DFT results

GGA-PBEsol gives AuLiTe4 (space group P2/c) a mean atomic volume of 27 Å^3/atom.